First-principles data

[r2SCAN] In2PdSc(110) surface (C2/m, no. 12), 9.0 Å thick film: nearest-neighbor distance averaged over all atoms = 2.818 Å, slab thickness d between the centres of the outermost atoms = 7.417 Å, min. internuclear distance = 2.656 Å
[PBEsol] Ni2TaP2, (11-20) film, ~15 Å thick, indexed on the ordered crystal's axes, outermost Ni replaced by Co: nearest-neighbor distance averaged over all atoms = 2.221 Å, geometric thickness (center to center of the outermost atoms) = 13.01 Å, distance from a substituent to the closest unsubstituted atom of the slab = 2.109 Å
[r2SCAN] Zn2ZrMg(110) surface (Fm-3m, no. 225), 20.7 Å thick film: nearest-neighbor distance averaged over all atoms = 2.796 Å, slab thickness d between the centres of the outermost atoms = 18.90 Å, min. internuclear distance = 2.721 Å
[PBEsol] SrZn2As2, (100) film, about 8 Å thick (on the ordered crystal's own axes), with P for the outermost As: nearest-neighbor distance averaged over all atoms = 2.517 Å, geometric thickness (center to center of the outermost atoms) = 6.181 Å, distance from a substituent to the closest unsubstituted atom of the slab = 2.311 Å